Ce1 Cl1 Se1 [P4/nmm] / WC / max. atomic spin moment ms 0.938 μB